First-principles data

According to GGA-PBE, the (100) face of orthorhombic SrCa₂MgPb₂ (Pmn2₁, no. 31) (d_slab = 10.2 Å) has an avg. NN distance r_NN of 3.081 Å, a z_max − z_min of the slab's atomic positions of 8.107 Å and a minimum nearest-neighbour distance of 2.813 Å.